Simulation summary

gaseous Cr(CO)5(NMe3) by PBE0-D3(BJ) → shortest Cr-C distance (centre to ligand) 1.830 Å, longest Cr-C distance (centre to ligand) 1.883 Å, Cr-N distance (centre to ligand) 2.273 Å, intrinsic atomic orbital charge on the central Cr 0.36 e, Bader charge on the central Cr 1.19 e
gaseous Cr(CO)4 by PBE0-D3(BJ) → shortest Cr-C distance (centre to ligand) 1.809 Å, longest Cr-C distance (centre to ligand) 1.890 Å, intrinsic atomic orbital charge on the central Cr 0.43 e, Bader charge on the central Cr 1.12 e
gaseous Cr(CO)5⁻, doublet, anion of: pentacarbonylchromium by ωB97X-D3(BJ) → shortest Cr-C distance (center to ligand) 1.809 Å, longest Cr-C distance (center to ligand) 1.874 Å, smallest C-Cr-C angle 89 degrees, largest C-Cr-C angle 170 degrees